{"formula": "La5Cd2Sn", "sg": "I4/mcm", "case": "-3.6% biaxial strain in the (001) plane, other dimensions held", "xc": "r2SCAN", "near-Fermi-level density of states (DOS, window half-width ≈ 0.4 eV) [states/eV per atom]": 1.145, "total energy per atom referenced to zero strain [meV/atom]": 27.13, "mean biaxial stress (tension positive) [GPa]": -4.000}
{"formula": "trigonal SiBi4Se7", "sg": "P-3m1, trigonal", "case": "(0001)-plane biaxial strain: -3%", "xc": "SCAN0", "calculated minimum direct energy gap [eV]": 1.568}